Computed values

(130) Ti4N5 surface (space group I4/m) by DFT-PBEsol => work function φ 3.91 eV